## tetragonal MgAg₂GeS₄ in P4̄2m
r2SCAN+D3(BJ) results
volume: 21.9 Å³/atom

## rhombohedral ordered ScSe₀.₅Te₀.₅ in R3̄m
GGA-PBEsol results
volume: 22.0 Å³/atom

## cubic ordered Cd₀.₂₅Hg₀.₇₅S in P4̄3m
HSE results
remark: doubtful: it includes the strain energy of another functional's geometry
energy of mixing from CdS and HgS in the F-43m structure: 0.492 meV/atom

## Zr3W3Ge2Si in P-62m
HSE results
calculated band gap: 0.00 eV

## rhombohedral LiSr₂O₆I in R3̄
DFT-LDA results
volume: 12.1 Å³/atom

## tetragonal Sr₂MnSnO₆ in I4/m, on the lattice of Sr2TiSnO6
r²SCAN results
largest spin moment on one atom: 2.678 μB

## orthorhombic ordered MgSe₀.₅S₀.₅ in Pmc2₁
r²SCAN results
calculated band gap: 3.69 eV

## tetragonal Zr₂Pd₃Ag in P4mm
MACE-MPA-0 (machine-learned potential) results
elastic constant C44: 59.92 GPa
Poisson's ratio (Hill average): 0.344
longitudinal speed of sound in a polycrystal: 4.721 km/s
transverse speed of sound in a polycrystal: 2.301 km/s
elastic Debye temperature: 292.7 K